Computed values

Compound, Symmetry, Case, Theory, Remark, Result
amorphous In-Ga-Zn oxide (In:Ga:Zn = 3:2:1), -, "Zn atom (bonded to 4 O; 3.23 Å from the defect) at an O vacancy (charge 0; the missing O was bonded to 1 In, 1 Ga and 1 Zn; nearest metals Zn at 2.1 Å, In at 2.3 Å, Ga at 2.5 Å, Ga at 2.6 Å and Zn at 3.2 Å)", LAK on r²SCAN geometries, such values missed their lab check; a learned potential made the glass, C_Q (e²qQ/h) of ⁶⁷Zn 16.9 MHz
3C-SiC, F-43m, "interstitial N, net spin 1 μB at charge 0 and 0 μB at charge -1", HISS, -, configuration-coordinate difference ΔQ between the q = 0 and q = -1 equilibrium geometries 3.12 amu^½ Å; largest single-atom relaxation between charge states 0 and -1 0.42 Å
the gas-phase protolysis In(CH3)I2 + HI → InI3 + CH4, -, -, transition-state theory with Eckart tunneling on r²SCAN-D4//ωB97X-D3(BJ), the same calculation in ωB97M-V missed its lab check on rates, log₁₀ of the second-order rate constant (cm³ molecule⁻¹ s⁻¹) in the infinite-pressure limit at 100 °C -18.4; log₁₀ of the second-order rate constant (cm³ molecule⁻¹ s⁻¹) in the infinite-pressure limit at 200 °C -17.5; log₁₀ of the second-order rate constant (cm³ molecule⁻¹ s⁻¹) in the infinite-pressure limit at 300 °C -16.8; log₁₀ of the second-order rate constant (cm³ molecule⁻¹ s⁻¹) in the infinite-pressure limit at 400 °C -16.4
amorphous ternary oxide containing gallium and zinc in a mole ratio of 1 to 1, -, "O atom (bonded to 1 Ga and 2 Zn; to 2 Ga and 2 Zn without the defect; 3.69 Å from the defect) at interstitial H (charge +1; as a hydroxyl; nearest metals Ga at 2.3 Å, Ga at 2.3 Å, Zn at 2.4 Å, Ga at 2.7 Å and Zn at 3.0 Å)", r2SCAN meta-GGA, "not checked against measurements; a learned potential made the glass; includes a lasting rearrangement of the glass; without the cell's charged background, about 0.2 eV higher per unit of positive charge; with the core hole its sign may differ", "O 1s binding energy shift in the initial-state approximation, relative to the O mean in the pristine film 0.46 eV; O 1s binding energy shift without final-state effects, relative to the same atom in the absence of the defect -0.09 eV"
N-on-O substitutional defect near the amorphous HfO2/amorphous InGaZn4O7 heterointerface, -, "interface 2, depth 1.7 Å into a-HfO2, 3 hafnium neighbors", r2SCAN meta-GGA, one site in one model; shallow levels aren't counted; includes a wider rearrangement of the stack; a more oxidized form may be more stable, stable charge state q for any EF in the a-InGaZn4O7 gap 5 e
GaP (gallium monophosphide), "P63mc, No. 186", "wurtzite-type, stretched along [0001] with transverse and shear stresses relaxed to zero", DFT (PBEsol), -, true stress at 1% elongation 1.73 GPa; true stress at 2.5% elongation 4.23 GPa; true stress at 5% elongation 8.00 GPa; true stress at 7.5% elongation 11.2 GPa; true stress at 10% elongation 13.7 GPa; true stress at 12.5% elongation 15.5 GPa
the reaction Si2Cl6* → SiCl2SiCl3* + Cl* on Si-terminated CoSi2(111) precovered with 2.7 Me-amd per nm², -, "1.49 nm² cell, Me-amd: N,N'-dimethylacetamidinate", harmonic transition-state theory on r²SCAN+rVV10//rev-vdW-DF2, "the same calculation in rev-vdW-DF2 missed its lab check on clean surfaces' barriers; the layer has a lower arrangement that the search missed; the barrier may be too low, as DFT didn't follow the whole path; may be too fast, as any rise to the separated fragments isn't counted", "log10 of the forward rate coefficient in s⁻¹ at 200 °C 7.3; log10 of the forward rate coefficient in s⁻¹ at 300 °C 8.3; log10 of the forward rate coefficient in s⁻¹ at 400 °C 9.0; common logarithm of the reaction probability per surface collision from the gas phase at 300 °C, layer blocking not included -3.2"
GaN(0001) at θ(F) = 0.75 ML with respect to top-layer Ga, -, "ligand transfer F* + AlCl(CH3)2 → CH3* + AlFCl(CH3), which hands CH3 to a top Ga atom (originally bonded to 3 N and 3 F), in-plane supercell area: 1.40 nm2", ωB97M-V//r²SCAN+rVV10, not checked against measurements; other bonds change too; the polar slab has an unscreened field, adsorption energy of the unreacted molecule (negative = exothermic) -3.07 eV; energy of reaction between the separated reactants and the separated products -0.84 eV; desorption energy (E_des) of the gas-phase product 3.60 eV